Computed values

Within DFT (r2SCAN), Be13Si3B6C2 (P-4m2) is found to have a calculated density of 2.48 g/cm³, an energy above the convex hull of competing phases of 44 meV/atom and a cohesive energy (E_coh) of 4.90 eV atom⁻¹.
A (11-20)-oriented surface of La3BiS3 (R3c) was studied in r²SCAN+rVV10, where its surface energy γ equals 1.0 J/m^2.
CoSnWO6 (P2) was studied in r²SCAN+U+rVV10, where its magnetic moment equals 0.0 Bohr magnetons per atom.
Nb4P3N (R-3m) was studied in r²SCAN+rVV10, where its calculated density equals 6.75 g/cm³, its energy above the convex hull of competing phases equals 182 meV/atom, its cohesive energy (E_coh) equals 6.33 eV atom⁻¹ and its total density of states (TDOS) at EF equals 0.32 per eV per atom.